DFT results

Formula & Case & Theory & Remark & 2D density of Ti(film)···O(electrode) close contacts [per nm²] & Smallest interatomic separation between film-side Ti and electrode-side O [Å] & Average Ti(film)–O(electrode) contact distance [Å] & 2D density of O(film)···Sr(electrode) close contacts [per nm²] & Smallest interatomic separation between film-side O and electrode-side Sr [Å] & Average O(film)–Sr(electrode) contact distance [Å] \\
\hline
a shorted capacitor of tetragonal (P4mm) BaTiO3 (001) between SrO-ended SrRuO3(001) electrodes & 17 cation planes thick, ending in TiO2, at -2% biaxial strain, cubic perovskite SrRuO3 strained to fit the film, abrupt single-domain model, at the interface that the polarization points away from & r2SCAN+rVV10 & not checked against measurements & 6.6 & 2.07 & 2.07 & 26.5 & 2.65 & 2.65 \\